Calculated properties

Formula	Case	Functional	Remark	Result
β-Si3N4(0001) surface with 6.0 NH2/nm² and 6.0 NH/nm²	reaction N-AlEt2* + NH3 + NH3 → N-AlEt(NH2)* + C2H6 + NH3 (co-reactant's ligand exchange; following N-H* + AlEt3 → N-AlEt2* + C2H6; the grafted Al is bonded to one N and two NH2 of the surface), calculated in a cell of 1.50 square nanometers	HSE06-D3(BJ)//r2SCAN+rVV10	not checked against measurements; includes a rearrangement of the surface; other bonds change too	coadsorption energy of the two molecules before reaction (negative when bound) -1.24 eV
α-quartz SiO2(10-10) surface with 7.6 vicinal Si-OH groups per nm²	etch step (*O)3Si(OH) + HF(g) + HF(g) → (*O)2SiF(OH) + *OH + HF(g) (HF breaking the Si-O back bond, with a second HF as the proton's relay), computational cell spanning 1.31 nm² in the surface plane	HSE06-D3(BJ)//r2SCAN+rVV10	not checked against measurements	coadsorption energy E_coads of both reactant molecules (negative = bound) -1.11 eV; ΣE(isolated products) − ΣE(isolated reactants) 1.55 eV; ΔE on going from isolated reactants to isolated products at the preferred site among those tested -0.31 eV; relative energy of the adsorbed product state (separated reactants = 0) 0.84 eV